DFT results

A substitutional iron impurity at the cobalt site (site 2 of 2) in Co4Pt5Cu [P4/mmm, tetragonal] (25% Fe) was studied in AM05, where its density of states N(E) averaged over approximately EF ± 0.4 eV equals 1.011 states/eV per atom, its DOS spin polarization near EF equals -44.14 %, its net magnetic moment of the simulation cell (spin only) equals 10.06 Bohr magnetons and its max. atomic spin moment ms equals 2.819 Bohr magnetons.

A substitutional silicon impurity at the platinum site in NiAs-type PtSn (1 in 16) was studied in r2SCAN-L, where its density of states N(E) averaged over approximately EF ± 0.4 eV equals 0.403 states/eV per atom.

Within HSE12, a neutral missing titanium atom (site 1 of 3) in HfTi5Ga6 [Immm, orthorhombic] (36-atom cell) is found to have a density of states N(E) averaged over approximately EF ± 0.4 eV of 0.418 states/eV per atom.

V2Mo2S4Te3Se [Pm, monoclinic] was studied in r2SCAN+D3(BJ), where its density of states N(E) averaged over approximately EF ± 0.4 eV equals 0.270 states/eV per atom, its DOS spin polarization near EF equals -15.00 % and its max. atomic spin moment ms equals 1.082 Bohr magnetons.

V3Te4Se2 [Cm] was studied in rev-vdW-DF2, where its density of states N(E) averaged over approximately EF ± 0.4 eV equals 0.640 states/eV per atom and its enthalpy of mixing ΔH_mix from the C2/m end members VTe2 and VSe2 equals 7.852 meV per atom.

Within DFT (PBEsol), Mn2Sn3O8 [C2/m, monoclinic] is found to have a density of states N(E) averaged over approximately EF ± 0.4 eV of 0.078 states/eV per atom, a DOS spin polarization near EF of 87.99 % and a max. atomic spin moment ms of 4.145 Bohr magnetons.

A neutral nitrogen interstitial defect in Sc5BiTe4 [Immm, orthorhombic] (30-atom cell) was studied in hybrid DFT (HSE06), where its density of states N(E) averaged over approximately EF ± 0.4 eV equals 0.474 states/eV per atom.

A substitutional molybdenum impurity at the niobium site in NbIr2Rh [P4/mmm, tetragonal] (1 in 8) was studied in hybrid DFT (HSE06), where its density of states N(E) averaged over approximately EF ± 0.4 eV equals 0.310 states/eV per atom.

Within DFT (PBEsol), a neutral hydrogen interstitial defect in Y4InSe3 [I4/mmm, tetragonal] (32-atom cell) is found to have a density of states N(E) averaged over approximately EF ± 0.4 eV of 0.310 states/eV per atom.

Within DFT (r2SCAN), Ca2PtAl3 [P63/mmc, hexagonal] is found to have a density of states N(E) averaged over approximately EF ± 0.4 eV of 0.329 states/eV per atom.

DyNi2Ge2 [I4/mmm, tetragonal] was studied in TM, where its density of states N(E) averaged over approximately EF ± 0.4 eV equals 1.049 states/eV per atom, its DOS spin polarization near EF equals -38.50 % and its max. atomic spin moment ms equals 4.593 Bohr magnetons.

Within BEEF-vdW, FePtPdNi5 [P4/mmm, tetragonal] is found to have a density of states N(E) averaged over approximately EF ± 0.4 eV of 1.129 states/eV per atom, a DOS spin polarization near EF of -50.80 % and a max. atomic spin moment ms of 2.881 Bohr magnetons.

Within r2SCAN+SOC, a neutral missing gallium atom (site 1 of 5) in Y3AgGa12 [P4/mmm, tetragonal] (32-atom cell) is found to have a density of states N(E) averaged over approximately EF ± 0.4 eV of 0.339 states/eV per atom.

A neutral oxygen interstitial defect in Hf2Ti4In3 [C2/m, monoclinic] (27-atom cell) was studied in DFT (PBEsol), where its density of states N(E) averaged over approximately EF ± 0.4 eV equals 0.932 states/eV per atom.

Within r2SCAN+SOC, Pb substituting for Ag in Ag3Te [Pm-3m] (1 in 24) is found to have a density of states N(E) averaged over approximately EF ± 0.4 eV of 0.202 states/eV per atom.

A neutral missing tungsten atom (site 1 of 3) in VW3Se8 [Pmm2, orthorhombic] (24-atom cell) was studied in SCAN+rVV10, where its density of states N(E) averaged over approximately EF ± 0.4 eV equals 0.300 states/eV per atom.

UFeSi [Pnma] was studied in hybrid DFT (HSE06), where its density of states N(E) averaged over approximately EF ± 0.4 eV equals 0.931 states/eV per atom.

NiAs-type TiSe [P63/mmc] was studied in AM05, where its density of states N(E) averaged over approximately EF ± 0.4 eV equals 0.702 states/eV per atom.

Within DFT (r2SCAN), a neutral missing iron atom (next to 4 Fe and 4 Ti) in TiFe2Ir [F-43m, cubic] (32-atom cell) is found to have a density of states N(E) averaged over approximately EF ± 0.4 eV of 0.427 states/eV per atom, a DOS spin polarization near EF of -8.20 %, a net magnetic moment of the simulation cell (spin only) of 37.96 Bohr magnetons and a max. atomic spin moment ms of 3.094 Bohr magnetons.

MgCrPd6 [Pmmm, orthorhombic] was studied in r2SCAN+rVV10, where its density of states N(E) averaged over approximately EF ± 0.4 eV equals 0.914 states/eV per atom and its max. atomic spin moment ms equals 3.470 Bohr magnetons.

A substitutional strontium impurity at the yttrium site in tetragonal YSi2 (1 in 10) was studied in PBEsol+SOC, where its density of states N(E) averaged over approximately EF ± 0.4 eV equals 0.430 states/eV per atom.

Within PBEsol+SOC, AlB2-type TiB2 [P6/mmm, hexagonal] is found to have a density of states N(E) averaged over approximately EF ± 0.4 eV of 0.143 states/eV per atom.

Within DFT (r2SCAN), a substitutional gold impurity at the palladium site (next to 3 Al and 8 Mg) in Mg4Pd2GaAl [P-6m2, hexagonal] (1 in 8) (remark: doubtful) is found to have a density of states N(E) averaged over approximately EF ± 0.4 eV of 0.237 states/eV per atom.

Within r2SCAN+rVV10, V2AlGa2 [P1, triclinic] is found to have a density of states N(E) averaged over approximately EF ± 0.4 eV of 0.424 states/eV per atom.

A substitutional cadmium impurity at the aluminum site (site 2 of 2) in La12AgAl3 [P4/mmm, tetragonal] (1 in 6) was studied in DFT (r2SCAN), where its density of states N(E) averaged over approximately EF ± 0.4 eV equals 1.214 states/eV per atom.

Within hybrid DFT (HSE06), a neutral missing titanium atom in orthorhombic TiNiSi [Pnma, orthorhombic] (24-atom cell) is found to have a density of states N(E) averaged over approximately EF ± 0.4 eV of 0.417 states/eV per atom.

Within vdW-DF3-opt1, a neutral titanium antisite on the gallium site (next to 1 Cu, 3 Ga and 7 Ti) in Ti3CuGa3 [C2/m, monoclinic] (42-atom cell) is found to have a density of states N(E) averaged over approximately EF ± 0.4 eV of 0.784 states/eV per atom.

A neutral O interstitial in SrPd2ZnGa [I-4m2] (25-atom cell) was studied in DFT (r2SCAN), where its density of states N(E) averaged over approximately EF ± 0.4 eV equals 0.381 states/eV per atom.

Sc8C5 [C2/m, monoclinic] was studied in OFR2, where its density of states N(E) averaged over approximately EF ± 0.4 eV equals 0.576 states/eV per atom.

Within MN15-L, a substitutional germanium impurity at the platinum site (next to 11 Pt and 1 Ti) in TiPt8 [I4/mmm, tetragonal] (6.25% Ge) is found to have a density of states N(E) averaged over approximately EF ± 0.4 eV of 0.635 states/eV per atom.

Sc substituting for U in UAsSb [P4/nmm] (1 in 8) was studied in DFT (LDA), where its density of states N(E) averaged over approximately EF ± 0.4 eV equals 1.813 states/eV per atom, its DOS spin polarization near EF equals 11.17 %, its net magnetic moment of the simulation cell (spin only) equals 1.964 Bohr magnetons and its max. atomic spin moment ms equals 1.560 Bohr magnetons.

Within r2SCAN+rVV10, a substitutional gallium impurity at the tin site in NiAuSnSb [P3m1, trigonal] (1 in 9) is found to have a density of states N(E) averaged over approximately EF ± 0.4 eV of 0.408 states/eV per atom.